{"compound": "ordered FeTe1.5Se0.5", "space_group": "Pm, No. 6", "method": "r²SCAN", "bulk over shear modulus": 1.59, "longitudinal sound speed [km/s]": 3.67, "transverse sound speed [km/s]": 2.14, "mean sound speed [km/s]": 2.38, "Debye temperature [K]": 246, "minimum lattice thermal conductivity [W/(m K)]": 0.54}
{"compound": "Ga3RuSc3Si2", "space_group": "P-62m, No. 189", "method": "r²SCAN", "remark": "metallic, and in good metals electrons carry most of the heat", "bulk over shear modulus": 1.55, "longitudinal sound speed [km/s]": 6.26, "transverse sound speed [km/s]": 3.68, "mean sound speed [km/s]": 4.08, "Debye temperature [K]": 473, "minimum lattice thermal conductivity [W/(m K)]": 1.2}
{"compound": "AgCu4Sc5", "space_group": "P4/mmm, No. 123", "method": "r²SCAN", "remark": "metallic, and in good metals electrons carry most of the heat", "bulk over shear modulus": 2.21, "longitudinal sound speed [km/s]": 5.22, "transverse sound speed [km/s]": 2.77, "mean sound speed [km/s]": 3.10, "Debye temperature [K]": 355, "minimum lattice thermal conductivity [W/(m K)]": 0.89}
{"compound": "Y2PdGeSi", "space_group": "C2/m", "method": "r²SCAN", "remark": "metallic, and in good metals electrons carry most of the heat", "bulk over shear modulus": 1.67, "longitudinal sound speed [km/s]": 5.43, "transverse sound speed [km/s]": 3.13, "mean sound speed [km/s]": 3.48, "Debye temperature [K]": 379, "minimum lattice thermal conductivity [W/(m K)]": 0.87}
{"compound": "ZnMg16La2", "space_group": "R3m, No. 160", "method": "r²SCAN", "remark": "metallic, and in good metals electrons carry most of the heat", "bulk over shear modulus": 1.29, "longitudinal sound speed [km/s]": 5.59, "transverse sound speed [km/s]": 3.45, "mean sound speed [km/s]": 3.81, "Debye temperature [K]": 392, "minimum lattice thermal conductivity [W/(m K)]": 0.83}
{"compound": "ZnRh5Mn2B2", "space_group": "P4/mbm, No. 127", "method": "r²SCAN", "remark": "metallic, and in good metals electrons carry most of the heat", "bulk over shear modulus": 2.08, "longitudinal sound speed [km/s]": 5.98, "transverse sound speed [km/s]": 3.24, "mean sound speed [km/s]": 3.61, "Debye temperature [K]": 464, "minimum lattice thermal conductivity [W/(m K)]": 1.3}
{"compound": "RhNb5", "space_group": "Cmmm, No. 65", "method": "r²SCAN", "remark": "metallic, and in good metals electrons carry most of the heat", "bulk over shear modulus": 3.19, "longitudinal sound speed [km/s]": 5.51, "transverse sound speed [km/s]": 2.59, "mean sound speed [km/s]": 2.92, "Debye temperature [K]": 337, "minimum lattice thermal conductivity [W/(m K)]": 0.89}
{"compound": "AlZn4Ba2Si3", "space_group": "P-4m2, No. 115", "method": "r²SCAN", "remark": "metallic, and in good metals electrons carry most of the heat", "bulk over shear modulus": 1.64, "longitudinal sound speed [km/s]": 4.73, "transverse sound speed [km/s]": 2.75, "mean sound speed [km/s]": 3.05, "Debye temperature [K]": 330, "minimum lattice thermal conductivity [W/(m K)]": 0.75}
{"compound": "ZnCo4Ge6", "space_group": "I-42m, No. 121", "method": "r²SCAN", "remark": "metallic, and in good metals electrons carry most of the heat", "bulk over shear modulus": 1.93, "longitudinal sound speed [km/s]": 5.63, "transverse sound speed [km/s]": 3.11, "mean sound speed [km/s]": 3.47, "Debye temperature [K]": 425, "minimum lattice thermal conductivity [W/(m K)]": 1.1}
{"compound": "InPt7B2", "space_group": "C222, No. 21", "method": "r²SCAN", "remark": "metallic, and in good metals electrons carry most of the heat", "bulk over shear modulus": 3.68, "longitudinal sound speed [km/s]": 4.28, "transverse sound speed [km/s]": 1.91, "mean sound speed [km/s]": 2.15, "Debye temperature [K]": 264, "minimum lattice thermal conductivity [W/(m K)]": 0.76}
{"compound": "Co4ErB", "space_group": "P6/mmm, No. 191", "method": "r²SCAN", "remark": "metallic, and in good metals electrons carry most of the heat", "bulk over shear modulus": 2.20, "longitudinal sound speed [km/s]": 5.41, "transverse sound speed [km/s]": 2.88, "mean sound speed [km/s]": 3.21, "Debye temperature [K]": 417, "minimum lattice thermal conductivity [W/(m K)]": 1.2}
{"compound": "AlNdO3 perovskite", "space_group": "R-3c, No. 167", "method": "r²SCAN", "bulk over shear modulus": 1.62, "longitudinal sound speed [km/s]": 7.42, "transverse sound speed [km/s]": 4.31, "mean sound speed [km/s]": 4.79, "Debye temperature [K]": 648, "minimum lattice thermal conductivity [W/(m K)]": 1.8}
{"compound": "defect chalcopyrite Al2HgTe4", "method": "r2SCAN+rVV10", "bulk over shear modulus": 1.82, "longitudinal sound speed [km/s]": 3.21, "transverse sound speed [km/s]": 1.81, "mean sound speed [km/s]": 2.01, "Debye temperature [K]": 188, "minimum lattice thermal conductivity [W/(m K)]": 0.38}
{"compound": "Zn8AuCu2", "space_group": "Imm2, No. 44", "method": "r²SCAN", "remark": "metallic, and in good metals electrons carry most of the heat", "bulk over shear modulus": 2.53, "longitudinal sound speed [km/s]": 4.29, "transverse sound speed [km/s]": 2.18, "mean sound speed [km/s]": 2.45, "Debye temperature [K]": 301, "minimum lattice thermal conductivity [W/(m K)]": 0.82}
{"compound": "InAgBa2O4", "space_group": "P4/mmm, No. 123", "method": "r²SCAN", "bulk over shear modulus": 3.21, "longitudinal sound speed [km/s]": 4.46, "transverse sound speed [km/s]": 2.09, "mean sound speed [km/s]": 2.36, "Debye temperature [K]": 265, "minimum lattice thermal conductivity [W/(m K)]": 0.69}
{"compound": "AlMgSr", "space_group": "C2/m, No. 12", "method": "r²SCAN", "remark": "metallic, and in good metals electrons carry most of the heat", "bulk over shear modulus": 1.76, "longitudinal sound speed [km/s]": 4.61, "transverse sound speed [km/s]": 2.62, "mean sound speed [km/s]": 2.91, "Debye temperature [K]": 282, "minimum lattice thermal conductivity [W/(m K)]": 0.58}